Computed values

[transition-state theory on ωB97M-V//PBE0-D3(BJ)] gas-phase reaction B(OiPr)3 + H2S → B(OiPr)2(SH) + iPrOH (remark: not checked against measurements; the barrier from the reactants' complex may be much higher): log10 of the pseudo-first-order rate constant in s⁻¹ at 100 Pa of co-reactant and 200 °C = -10.7, log10 of the pseudo-first-order rate constant in s⁻¹ at 100 Pa of co-reactant and 300 °C = -8.4, log10 of the pseudo-first-order rate constant in s⁻¹ at 100 Pa of co-reactant and 400 °C = -6.8
[transition-state theory on r2SCAN-D4//PBE0-D3(BJ)] gas-phase reaction Ti(OMe)4 + SiH4 → TiH(OMe)3 + SiH3(OMe) (remark: not checked against measurements; the saddle lies below the separated products; a lower saddle may have been missed): log10 of the pseudo-first-order rate constant in s⁻¹ at 100 Pa of co-reactant and 200 °C = -3.7, log10 of the pseudo-first-order rate constant in s⁻¹ at 100 Pa of co-reactant and 300 °C = -2.7, log10 of the pseudo-first-order rate constant in s⁻¹ at 100 Pa of co-reactant and 400 °C = -1.9
[transition-state theory on PBE0-D3(BJ)] gas-phase reaction CuCp + H2O → Cu(OH) + CpH (remark: not checked against measurements; the saddle lies below the separated products; the barrier from the reactants' complex may be much higher): log10 of the pseudo-first-order rate constant in s⁻¹ at 100 Pa of co-reactant and 200 °C = 0.5, log10 of the pseudo-first-order rate constant in s⁻¹ at 100 Pa of co-reactant and 300 °C = 1.7, log10 of the pseudo-first-order rate constant in s⁻¹ at 100 Pa of co-reactant and 400 °C = 2.6
[transition-state theory on ωB97M(2)//PBE0-D3(BJ)] gas-phase reaction Y(NEt2)3 + NH3 → Y(NH2)(NEt2)2 + HNEt2 (remark: not checked against measurements; the saddle lies below the separated products; the reactants first form a complex; the barrier from the reactants' complex may be much higher): log10 of the pseudo-first-order rate constant in s⁻¹ at 100 Pa of co-reactant and 400 °C = 6.6
[transition-state theory on ωB97M-V//PBE0-D3(BJ)] gas-phase reaction Y(dmap)3 + H2O → Y(OH)(dmap)2 + Hdmap, dmap: 1-dimethylamino-2-propoxo (remark: not checked against measurements; the saddle lies below the separated products; the reactants first form a complex; the barrier from the reactants' complex may be much higher): log10 of the pseudo-first-order rate constant in s⁻¹ at 100 Pa of co-reactant and 200 °C = 5.0, log10 of the pseudo-first-order rate constant in s⁻¹ at 100 Pa of co-reactant and 300 °C = 5.9, log10 of the pseudo-first-order rate constant in s⁻¹ at 100 Pa of co-reactant and 400 °C = 6.0
[transition-state theory on PBE0-D3(BJ)] gas-phase reaction InMe2(dmp) + NH3 → InMe(NH2)(dmp) + CH4, dmp: 3-dimethylaminopropyl (remark: not checked against measurements; the barrier from the reactants' complex may be much higher): log10 of the pseudo-first-order rate constant in s⁻¹ at 100 Pa of co-reactant and 200 °C = -7.5, log10 of the pseudo-first-order rate constant in s⁻¹ at 100 Pa of co-reactant and 300 °C = -5.8, log10 of the pseudo-first-order rate constant in s⁻¹ at 100 Pa of co-reactant and 400 °C = -4.5
[transition-state theory on ωB97M(2)//PBE0-D3(BJ)] the gas-phase reaction La(OtBu)3 + NH3 → La(NH2)(OtBu)2 + tBuOH (remark: not checked against measurements; the saddle lies below the separated products; the reactants first form a complex; the barrier from the reactants' complex may be much higher): log10 of the pseudo-first-order rate constant in s⁻¹ at 100 Pa of co-reactant and 200 °C = -0.7, log10 of the pseudo-first-order rate constant in s⁻¹ at 100 Pa of co-reactant and 300 °C = 1.1, log10 of the pseudo-first-order rate constant in s⁻¹ at 100 Pa of co-reactant and 400 °C = 2.4
[transition-state theory on PBE0-D3(BJ)] gas-phase reaction Hf(MeCp)2Me(OMe) + HF → Hf(MeCp)MeF(OMe) + MeCpH (remark: not checked against measurements; the barrier from the reactants' complex may be much higher): log10 of the pseudo-first-order rate constant in s⁻¹ at 100 Pa of co-reactant and 200 °C = -2.0, log10 of the pseudo-first-order rate constant in s⁻¹ at 100 Pa of co-reactant and 300 °C = -1.2, log10 of the pseudo-first-order rate constant in s⁻¹ at 100 Pa of co-reactant and 400 °C = -0.7
[transition-state theory on PBE0-D3(BJ)] gas-phase reaction Co(iPr-amd)3 + H2O → Co(OH)(iPr-amd)2 + HiPr-amd, iPr-amd: N,N'-diisopropylacetamidinato (remark: not checked against measurements; the products need a change of spin; the barrier from the reactants' complex may be much higher): log10 of the pseudo-first-order rate constant in s⁻¹ at 100 Pa of co-reactant and 200 °C = -5.7, log10 of the pseudo-first-order rate constant in s⁻¹ at 100 Pa of co-reactant and 300 °C = -4.3, log10 of the pseudo-first-order rate constant in s⁻¹ at 100 Pa of co-reactant and 400 °C = -3.3
[transition-state theory on CCSD(T)//ωB97M-V] gas-phase reaction Se(OiPr)2 + NH3 → Se(NH2)(OiPr) + iPrOH (remark: not checked against measurements; the barrier from the reactants' complex may be much higher): log10 of the pseudo-first-order rate constant in s⁻¹ at 100 Pa of co-reactant and 200 °C = -13.8, log10 of the pseudo-first-order rate constant in s⁻¹ at 100 Pa of co-reactant and 300 °C = -11.0, log10 of the pseudo-first-order rate constant in s⁻¹ at 100 Pa of co-reactant and 400 °C = -9.0
[transition-state theory on r2SCAN-D4//PBE0-D3(BJ)] gas-phase reaction MnCp2 + HF → MnCpF + CpH (remark: not checked against measurements; the saddle lies below the separated products; a ground state's spin is unsure; the reactants first form a complex; the barrier from the reactants' complex may be much higher): log10 of the pseudo-first-order rate constant in s⁻¹ at 100 Pa of co-reactant and 200 °C = 5.0, log10 of the pseudo-first-order rate constant in s⁻¹ at 100 Pa of co-reactant and 300 °C = 4.5, log10 of the pseudo-first-order rate constant in s⁻¹ at 100 Pa of co-reactant and 400 °C = 4.2
[transition-state theory on ωB97M-V//PBE0-D3(BJ)] gas-phase reaction Co(acac)2 + H2 → CoH(acac) + Hacac, acac: acetylacetonato (remark: not checked against measurements; the saddle lies below the separated products; oxidative addition wasn't searched): log10 of the pseudo-first-order rate constant in s⁻¹ at 100 Pa of co-reactant and 200 °C = -9.4, log10 of the pseudo-first-order rate constant in s⁻¹ at 100 Pa of co-reactant and 300 °C = -6.9, log10 of the pseudo-first-order rate constant in s⁻¹ at 100 Pa of co-reactant and 400 °C = -5.2
[transition-state theory on CCSD(T)//PBE0-D3(BJ)] gas-phase reaction Ir(allyl)(chd) + NH3 → Ir(NH2)(chd) + propene, chd: 1,3-cyclohexadiene (remark: not checked against measurements; the barrier from the reactants' complex may be much higher): log10 of the pseudo-first-order rate constant in s⁻¹ at 100 Pa of co-reactant and 200 °C = -5.7, log10 of the pseudo-first-order rate constant in s⁻¹ at 100 Pa of co-reactant and 300 °C = -4.4, log10 of the pseudo-first-order rate constant in s⁻¹ at 100 Pa of co-reactant and 400 °C = -3.4
[transition-state theory on CCSD(T)//PBE0-D3(BJ)] gas-phase reaction WCl5 + NH3 → WCl4(NH2) + HCl (remark: not checked against measurements; spin-orbit coupling is treated only roughly; the barrier from the reactants' complex may be much higher): log10 of the pseudo-first-order rate constant in s⁻¹ at 100 Pa of co-reactant and 200 °C = 0.5, log10 of the pseudo-first-order rate constant in s⁻¹ at 100 Pa of co-reactant and 300 °C = 0.9, log10 of the pseudo-first-order rate constant in s⁻¹ at 100 Pa of co-reactant and 400 °C = 1.2
[transition-state theory on CCSD(T)//PBE0-D3(BJ)] the gas-phase reaction ZrH4 + H2S → ZrH3(SH) + H2 (remark: not checked against measurements; the reactants first form a complex; the barrier from the reactants' complex may be much higher; at the collision or kT/h limit): log10 of the pseudo-first-order rate constant in s⁻¹ at 100 Pa of co-reactant and 200 °C = 6.9
[transition-state theory on CCSD(T)//PBE0-D3(BJ)] gas-phase reaction SiH3Cl + NH3 → SiH2Cl(NH2) + H2 (remark: not checked against measurements; the barrier from the reactants' complex may be much higher): log10 of the pseudo-first-order rate constant in s⁻¹ at 100 Pa of co-reactant and 200 °C = -13.6, log10 of the pseudo-first-order rate constant in s⁻¹ at 100 Pa of co-reactant and 300 °C = -10.7, log10 of the pseudo-first-order rate constant in s⁻¹ at 100 Pa of co-reactant and 400 °C = -8.6
[transition-state theory on r2SCAN-D4//PBE0-D3(BJ)] gas-phase reaction Ta(OMe)5 + SiH4 → TaH(OMe)4 + SiH3(OMe) (remark: not checked against measurements; the saddle lies below the separated products): log10 of the pseudo-first-order rate constant in s⁻¹ at 100 Pa of co-reactant and 200 °C = -1.6, log10 of the pseudo-first-order rate constant in s⁻¹ at 100 Pa of co-reactant and 300 °C = -1.1, log10 of the pseudo-first-order rate constant in s⁻¹ at 100 Pa of co-reactant and 400 °C = -0.7
[transition-state theory on CCSD(T)//PBE0-D3(BJ)] gas-phase reaction SiMe2(NMe2)2 + NH3 → SiMe(NH2)(NMe2)2 + CH4 (remark: not checked against measurements; the barrier from the reactants' complex may be much higher): log10 of the pseudo-first-order rate constant in s⁻¹ at 100 Pa of co-reactant and 200 °C = -22.8, log10 of the pseudo-first-order rate constant in s⁻¹ at 100 Pa of co-reactant and 300 °C = -18.5, log10 of the pseudo-first-order rate constant in s⁻¹ at 100 Pa of co-reactant and 400 °C = -15.4
[transition-state theory on ωB97M(2)//PBE0-D3(BJ)] gas-phase reaction Ir(C5Me5)(chd) + H2 → IrH(chd) + C5Me5H, chd: 1,3-cyclohexadiene (remark: not checked against measurements; the saddle lies below the separated products; oxidative addition wasn't searched): log10 of the pseudo-first-order rate constant in s⁻¹ at 100 Pa of co-reactant and 200 °C = -21.0, log10 of the pseudo-first-order rate constant in s⁻¹ at 100 Pa of co-reactant and 300 °C = -15.4, log10 of the pseudo-first-order rate constant in s⁻¹ at 100 Pa of co-reactant and 400 °C = -11.5
[transition-state theory on r2SCAN-D4//PBE0-D3(BJ)] gas-phase reaction Se(OEt)2 + NH3 → Se(NH2)(OEt) + EtOH (remark: not checked against measurements; the barrier from the reactants' complex may be much higher): log10 of the pseudo-first-order rate constant in s⁻¹ at 100 Pa of co-reactant and 200 °C = -10.7, log10 of the pseudo-first-order rate constant in s⁻¹ at 100 Pa of co-reactant and 300 °C = -8.5, log10 of the pseudo-first-order rate constant in s⁻¹ at 100 Pa of co-reactant and 400 °C = -6.9
[transition-state theory on PBE0-D3(BJ)] gas-phase reaction Ti(NEtMe)4 + H2S → Ti(NEtMe)3(SH) + HNEtMe (remark: not checked against measurements; a lower saddle may have been missed; the barrier from the reactants' complex may be much higher): log10 of the pseudo-first-order rate constant in s⁻¹ at 100 Pa of co-reactant and 200 °C = 1.8, log10 of the pseudo-first-order rate constant in s⁻¹ at 100 Pa of co-reactant and 300 °C = 1.8, log10 of the pseudo-first-order rate constant in s⁻¹ at 100 Pa of co-reactant and 400 °C = 1.8
[transition-state theory on r2SCAN-D4//PBE0-D3(BJ)] gas-phase reaction Si3H8 + HF → SiH2(SiH3)F + SiH4 (remark: not checked against measurements; the barrier from the reactants' complex may be much higher): log10 of the pseudo-first-order rate constant in s⁻¹ at 100 Pa of co-reactant and 200 °C = -11.3, log10 of the pseudo-first-order rate constant in s⁻¹ at 100 Pa of co-reactant and 300 °C = -8.7, log10 of the pseudo-first-order rate constant in s⁻¹ at 100 Pa of co-reactant and 400 °C = -7.0
[transition-state theory on PBE0-D3(BJ)] gas-phase reaction Rh(iPr-amd)(C2H4)2 + NH3 → Rh(NH2)(C2H4)2 + HiPr-amd, iPr-amd: N,N'-diisopropylacetamidinato (remark: not checked against measurements; the saddle lies below the separated products; the barrier from the reactants' complex may be much higher): log10 of the pseudo-first-order rate constant in s⁻¹ at 100 Pa of co-reactant and 200 °C = -2.8, log10 of the pseudo-first-order rate constant in s⁻¹ at 100 Pa of co-reactant and 300 °C = -0.6, log10 of the pseudo-first-order rate constant in s⁻¹ at 100 Pa of co-reactant and 400 °C = 1.0
[transition-state theory on r2SCAN-D4//PBE0-D3(BJ)] the gas-phase reaction Rh(thd)(cod) + H2 → RhH(cod) + Hthd, cod: 1,5-cyclooctadiene, thd: 2,2,6,6-tetramethyl-3,5-heptanedionato (remark: not checked against measurements; the saddle lies below the separated products; oxidative addition wasn't searched): log10 of the pseudo-first-order rate constant in s⁻¹ at 100 Pa of co-reactant and 200 °C = -8.8, log10 of the pseudo-first-order rate constant in s⁻¹ at 100 Pa of co-reactant and 300 °C = -5.4, log10 of the pseudo-first-order rate constant in s⁻¹ at 100 Pa of co-reactant and 400 °C = -4.0
[transition-state theory on CCSD(T)//ωB97M-V] gas-phase reaction GaBr3 + H2O → GaBr2(OH) + HBr (remark: not checked against measurements; the saddle lies below the separated products; the barrier from the reactants' complex may be much higher): log10 of the pseudo-first-order rate constant in s⁻¹ at 100 Pa of co-reactant and 200 °C = -1.6, log10 of the pseudo-first-order rate constant in s⁻¹ at 100 Pa of co-reactant and 300 °C = -0.7, log10 of the pseudo-first-order rate constant in s⁻¹ at 100 Pa of co-reactant and 400 °C = -0.1
[transition-state theory on r2SCAN-D4//PBE0-D3(BJ)] gas-phase reaction Ge(NMe2)4 + H2S → Ge(NMe2)3(SH) + HNMe2 (remark: not checked against measurements; the barrier from the reactants' complex may be much higher): log10 of the pseudo-first-order rate constant in s⁻¹ at 100 Pa of co-reactant and 200 °C = -3.9, log10 of the pseudo-first-order rate constant in s⁻¹ at 100 Pa of co-reactant and 300 °C = -2.8, log10 of the pseudo-first-order rate constant in s⁻¹ at 100 Pa of co-reactant and 400 °C = -2.1
[transition-state theory on PBE0-D3(BJ)] gas-phase reaction NiF2 + SiH4 → NiHF + SiH3F (remark: not checked against measurements; oxidative addition wasn't searched): log10 of the pseudo-first-order rate constant in s⁻¹ at 100 Pa of co-reactant and 200 °C = 4.1, log10 of the pseudo-first-order rate constant in s⁻¹ at 100 Pa of co-reactant and 300 °C = 4.1, log10 of the pseudo-first-order rate constant in s⁻¹ at 100 Pa of co-reactant and 400 °C = 4.1
[transition-state theory on CCSD(T)//ωB97M-V] gas-phase reaction RhF3 + NH3 → RhF2(NH2) + HF (remark: not checked against measurements; the saddle lies below the separated products; a ground state's spin is unsure; the program warned about an electronic state; a large T1 diagnostic; the reactants first form a complex; the barrier from the reactants' complex may be much higher; at the collision or kT/h limit): log10 of the pseudo-first-order rate constant in s⁻¹ at 100 Pa of co-reactant and 400 °C = 6.9
[transition-state theory on PBE0-D3(BJ)] gas-phase reaction SiH2Br2 + NH3 → SiH2Br(NH2) + HBr (remark: not checked against measurements; the saddle lies below the separated products; the barrier from the reactants' complex may be much higher): log10 of the pseudo-first-order rate constant in s⁻¹ at 100 Pa of co-reactant and 200 °C = 0.6, log10 of the pseudo-first-order rate constant in s⁻¹ at 100 Pa of co-reactant and 300 °C = 0.9, log10 of the pseudo-first-order rate constant in s⁻¹ at 100 Pa of co-reactant and 400 °C = 1.1
[transition-state theory on PBE0-D3(BJ)] gas-phase reaction HfCl4 + HF → HfFCl3 + HCl (remark: not checked against measurements; the reactants first form a complex; the barrier from the reactants' complex may be much higher): log10 of the pseudo-first-order rate constant in s⁻¹ at 100 Pa of co-reactant and 200 °C = 3.3, log10 of the pseudo-first-order rate constant in s⁻¹ at 100 Pa of co-reactant and 300 °C = 3.4, log10 of the pseudo-first-order rate constant in s⁻¹ at 100 Pa of co-reactant and 400 °C = 3.4
[transition-state theory on ωB97M(2)//PBE0-D3(BJ)] gas-phase reaction BMe3 + HF → BMe2F + CH4 (remark: not checked against measurements; the barrier from the reactants' complex may be much higher): log10 of the pseudo-first-order rate constant in s⁻¹ at 100 Pa of co-reactant and 200 °C = -6.3, log10 of the pseudo-first-order rate constant in s⁻¹ at 100 Pa of co-reactant and 300 °C = -4.7, log10 of the pseudo-first-order rate constant in s⁻¹ at 100 Pa of co-reactant and 400 °C = -3.6
[transition-state theory on ωB97M-V//PBE0-D3(BJ)] gas-phase reaction ZrCl4 + NH3 → ZrCl3(NH2) + HCl (remark: not checked against measurements; the saddle lies below the separated products; the barrier from the reactants' complex may be much higher): log10 of the pseudo-first-order rate constant in s⁻¹ at 100 Pa of co-reactant and 200 °C = -4.7, log10 of the pseudo-first-order rate constant in s⁻¹ at 100 Pa of co-reactant and 300 °C = -3.2, log10 of the pseudo-first-order rate constant in s⁻¹ at 100 Pa of co-reactant and 400 °C = -2.2